VSTe [R3m] (at 2 GPa) was studied in PBE+D3(BJ), where its unit cell dimension a equals 3.316 angstrom, its lattice parameter c equals 17.94 angstrom, its density equals 6.139 g/cm3, its mean distance to the closest neighbouring atom equals 2.446 angstrom and its average nearest-neighbor distance at the 3-coordinate V site equals 2.327 angstrom.